Calculations on a substitutional Cu impurity at the Ir site in Pd$_{4}$IrMg$_{5}$ [P4/mmm] (1 in 4) with PET-OMat-S (machine-learned potential) yield a substitution energy E$_{sub}$ of 0.27 eV.

Calculations on a substitutional In impurity at the Bi site in Bi$_{2}$O$_{2}$Se [I4/mmm] (1 in 10) with DFT-r2SCAN yield a substitution energy E$_{sub}$ of -0.37 eV.

With SevenNet-0 (machine-learned potential), we obtain for Zr substituting for Hf in YHfGe [P4/nmm] (1 in 8) a substitution energy E$_{sub}$ of -0.10 eV.

With BEEF-vdW, we obtain for a substitutional Hf impurity at the Sr site (next to 8 Ag and 4 Zn) in ZnAg$_{3}$Sr$_{2}$ [Fmmm] (1 in 12) (remark: doubtful: it includes the strain energy of another functional's geometry) a substitution energy E$_{sub}$ of 2.31 eV.

Calculations on W substituting for Pd in Pd [Fm-3m] (1 in 27) with rMS-RPBEl yield a substitution energy E$_{sub}$ of -1.40 eV.

With mBEEF, we obtain for a substitutional Te impurity at the S site in PdAsS [P2$_{1}$3] (1 in 8) (remark: doubtful: it includes the strain energy of another functional's geometry) a substitution energy E$_{sub}$ of 0.41 eV.

Calculations on a substitutional Bi impurity at the Al site (6-fold site) in delta-Ni$_{2}$Al$_{3}$ [P$\bar{3}$m1] (1 in 18) with PET-OMat-S (machine-learned potential) yield a substitution energy E$_{sub}$ of 2.63 eV.

Calculations on Fe substituting for Ti in B11 TiAu [P4/nmm] (1 in 16) with MACE-MPA-0 (machine-learned potential) yield a substitution energy E$_{sub}$ of 1.39 eV.

Calculations on a substitutional S impurity at the O site (next to 1 Bi) in BiBa$_{2}$KO$_{5}$ [Immm] (1 in 20) with DFT-r2SCAN yield a substitution energy E$_{sub}$ of 1.72 eV.

With BEEF-vdW, we obtain for Zn substituting for Al in CaMgPt2Al2 [P-3m1] (1 in 12) a substitution energy E$_{sub}$ of 0.45 eV.

Calculations on a substitutional Pb impurity at the Mg site in Cu$_{5}$Mg [F$\bar{4}$3m] (1 in 4) with DFT-HSE06 yield a substitution energy E$_{sub}$ of 0.75 eV.

Calculations on a substitutional C impurity at the N site (site 1 of 4) in ordered In$_{0.25}$Al$_{0.75}$N [P2$_{1}$] (1 in 16) with DFT (LDA) (remark: doubtful: it includes the strain energy of another functional's geometry) yield a substitution energy E$_{sub}$ of 5.78 eV.

With AM05, we obtain for Cs substituting for K (site 2 of 3) in K3NaCu2P2 [Pm] (1 in 12) (remark: doubtful: it includes the strain energy of another functional's geometry) a substitution energy E$_{sub}$ of 0.26 eV.

Calculations on a substitutional As impurity at the Si site (site 1 of 3) in GaSr$_{4}$Si$_{3}$ [Pmm2] (1 in 12) with DFT-r2SCAN yield a substitution energy E$_{sub}$ of -0.86 eV.

With OFR2, we obtain for a substitutional Sb impurity at the Si site in Ba$_{3}$SiO$_{5}$ [P$\bar{4}$3m] (1 in 4) (remark: doubtful: it includes the strain energy of another functional's geometry) a substitution energy E$_{sub}$ of 6.38 eV.

Calculations on a substitutional Sb impurity at the Ge site (next to 2 Ge and 2 Sn) in ordered Sn$_{0.5}$Ge$_{0.5}$ [P$\bar{4}$m2] (1 in 16) with MACE-MPA-0 (machine-learned potential) yield a substitution energy E$_{sub}$ of 0.12 eV.